crystal; space group; system; theory; remark; result
monoclinic Rb2SrCaAsP; Pm, #6; -; HSE06; -; electron effective mass 0.25 m_0
tetragonal Ni5Pd; P4/mmm, #123; -; r2SCAN; -; K0 210 GPa
rhombohedral Mg2YSbO6; R3, #146; -; PET-MAD-S 1.6 (machine-learned potential); -; V/N 11.7 Å^3/atom
monoclinic Hf3ZrPd4Ge4; Pm, #6; biaxial ε∥ = +1%, (001) plane; PET-OMat-S (machine-learned potential); -; V/N 17.3 Å^3/atom
SrAsF; Cmcm; -; PBEsol; doubtful: the k-mesh, or the interpolation on it, may be too coarse; density of states within about 0.2 eV of the Fermi energy 0.133 states/eV per atom
tetragonal BaLuCuNiO5; P4mm, #99; -; MVS; -; density of states within about 0.2 eV of the Fermi energy 0.409 states/eV per atom
rhombohedral Sc2MoS; R-3m, #166; -; WC; -; "density of states within about 0.2 eV of the Fermi energy 1.258 states/eV per atom; mean magnitude of the group velocity on the Fermi surface 2.046 10⁵ m/s; spin polarization P close to the Fermi level -6.50 %; maximum local spin moment 0.386 μB"
monoclinic silver tetrachloroaurate; C2/m, #12; -; HSE06+D3(BJ); -; "theoretical lowest direct bandgap 2.028 eV; median optical transition energy 6.556 eV"
monoclinic NbTa2W5; Pm, #6; -; HSE06; -; V/N 16.4 Å^3/atom
orthorhombic Mn2CoSi3; Cmmm, #65; +3% axial strain in the [100] direction; r2SCAN; doubtful; elastic strain energy 9.376 meV atom⁻¹
monoclinic HI3; P21/m, #11; P = 6 GPa; r2SCAN+D3(BJ); doubtful: the gap is so narrow that the bands may be crossed or inverted; theoretical bandgap energy 0.11 eV
cubic LiZrRhGe; F-43m, #216; -; HSE06; -; formation energy from the elements -0.94 eV/atom
trigonal Fr4K2ICl5; P-3m1, #164; P = 4 GPa; SCAN+rVV10; -; hole conductivity effective mass (directional harmonic mean) 1.398 m_0
tetragonal Pt5PbP; P4/mmm, #123; biaxial ε∥ = +2.4%, (110) plane; r2SCAN; -; "density of states within about 0.2 eV of the Fermi energy 0.354 states/eV per atom; elastic strain energy 19.86 meV atom⁻¹; avg. in-plane stress (+ = tension) 7.637 GPa"
orthorhombic Ti2Ag; Cmcm, #63; -; HSE06; -; "density of states within about 0.4 eV of the Fermi energy 0.653 states/eV per atom; spin polarization P close to the Fermi level -7.13 %; maximum local spin moment 0.907 μB"
cubic W3Au; Pm-3n, #223; -0.8% axial strain in the [111] direction; PBEsol; -; V/N 15.8 Å^3/atom
C38-type manganese aluminum germanide; -; +1% strain along the [100] axis, no transverse cell relaxation; r2SCAN; doubtful; "elastic strain energy 0.705 meV atom⁻¹; longitudinal stress in uniaxial tension (+) or compression (−) 1.615 GPa"
InAl4As4Sb; I-4m2; at 4 GPa; PBEsol; -; V/N 23.8 Å^3/atom
tetragonal Pb2SnSiSb4; I-4, #82; P = 4.5 GPa; HSE06; -; theoretical bandgap energy 0.00 eV
tetragonal TiMnPd6; P4/mmm, #123; -; PET-OMat-S (machine-learned potential); -; lowest optical phonon frequency at Γ (imaginary shown as negative) 96.47 1/cm
hexagonal UPt4B; P6/mmm, #191; +1.5% equibiaxial strain in (11-20), other strain components zero; LDA; -; total magnetic moment per atom 0.34 μ_B/atom
Mg2SnS4; I-42m; -; SG4; -; formation energy from the elements -0.87 eV/atom
monoclinic CdRh2Se4; C2/m, #12; -; SevenNet-l3i5 (machine-learned potential); -; K0 56 GPa
rhombohedral TaW2C2; R-3m, #166; -; optPBE-vdW; -; density of states within about 0.2 eV of the Fermi energy 0.393 states/eV per atom